Calculated properties

r2SCAN+rVV10 predicts that hexafluorobutadiene adsorbed on bare bixbyite In2O3(111) (undissociated, 0.56 molecules/nm²) (remark: not checked against measurements; electrons probably enter the slab's conduction band, so it's sensitive to the cell and method; a lower structure may have been missed; a bond of the surface opens) has an adsorption energy (negative if bound) of -3.06 eV.
r2SCAN molecular dynamics gives the recoil ejection of O from the surface of α-quartz SiO2(0001) with 9.7 geminal silanols per nm² (O sitting 1.51 Å below the top atom, 2-fold coordinated to substrate Si, kicked straight out along the normal, lateral cell area 1.44 nm², 0 K) (remark: not checked against measurements) an est. post-escape outward K.E. of O (recoil energy 12.93 eV) of 0.48 eV and an est. post-escape outward K.E. of O (recoil energy 13.71 eV) of 1.49 eV.